Simulation summary

Na3Th2NpN6 (space group No. 12); r²SCAN; hole effective mass along the b axis: 0.85 m0; hole effective mass along [100]: 0.97 m0
Fr2GaCl5 (space group No. 107); r²SCAN+rVV10; effective hole mass parallel to the ab plane: 3.9 m0
TiMoTe3F (space group P3m1); r²SCAN+rVV10; effective hole mass parallel to the ab plane: 0.83 m0
BaVO3 (space group P1); r²SCAN+U; hole effective mass along [100]: 0.61 m0